Computed values

Compound & Case & Functional & Remark & Infrared intensity per cell for polarization perpendicular to the surface [km/mol] \\
\hline
amorphous SiO2 with 4.1 OH per nm² & band of the antisymmetric Si-C stretch of CH3 bonded to Si (mixed with the skeletal bend at Si bonded to two C, Cl and O; rock of CH3 bonded to Si; one mode per cell) at the reacting site after the step O-H* + SiMe3Cl → O-SiMe2Cl* + CH4, 1.5 nm² cell & rev-vdW-DF2 & not checked against measurements; one small patch, and a learned potential made the glass; the product may have lower forms & 3.3 \\
(001)-oriented silicon (2×1 surface, bare apart from the active site) & band of the Si-H stretch of SiH bonded to three Si (2 modes per cell) at the reacting site before the step H* + H* → H2(g) (at the two atoms of one dimer (Si-H and Si-H)), 2.4 nm² surface cell & r2SCAN+rVV10 & not checked against measurements; this method's intensities are noisy on Si and Ge, and weak ones by twofold or more & 30 \\
amorphous Si3N4 with 4.3 NH2/nm² and 4.3 NH/nm² & band of the N-H stretch of weakly hydrogen-bonded NH bonded to two Si (one mode per cell), 1.2 nm² surface cell & rev-vdW-DF2 & not checked against measurements; one small patch, and a learned potential made the glass & 7.6 \\
bare α-Al2O3(0001) & band of the C-H stretch of CH3 bonded to N (the 2nd highest in wavenumber of 3 such; 2 modes per cell) at the reacting site after the step SiMe3(NMe2) → SiMe3* + NMe2*, 1.4 nm² cell & rev-vdW-DF2 & not checked against measurements; the product may have lower forms & 110 \\
Si0.5Ge0.5(100)-(2×1) with the single dangling bond of every dimer atom passivated by H & band of the bend of GeH bonded to Ge and two Si (2 modes per cell) at the reacting site after the step Si-H* + MoO2Cl2 → Si-MoO2Cl* + HCl, 1.2 nm² surface cell & rev-vdW-DF2 & not checked against measurements; one random arrangement of the alloy; the product may have lower forms & 0.5 \\
hydroxylated (-111)-oriented monoclinic HfO2 surface with 2.3 × 10¹⁴ terminal and 2.3 × 10¹⁴ bridging OH per cm² & band of the bend of OH bonded to two Hf (one mode per cell) at the reacting site after the step OH* + CF3COOH → O2CCF3* + H2O, 1.3 nm² surface cell & DFT (PBEsol) & not checked against measurements; the product may have lower forms & 4.4 \\
H-passivated Ge(100)-2×1 surface made up of H–Ge–Ge–H dimers & band of the C-H stretch of CH2 bonded to C and N (the higher in wavenumber of 2 such; one mode per cell) at the reacting site after the step Ge-H* + Hf(NEtMe)4 → Ge-Hf(NEtMe)3* + HNEtMe, 1.3 nm² surface cell & DFT (PBEsol) & not checked against measurements; the product may have lower forms & 0.0 \\